At the DFT-LDA level, W₆Si₃CN₂ in P2 shows a density of states within about 0.4 eV of the Fermi level of 0.410 states/eV per atom.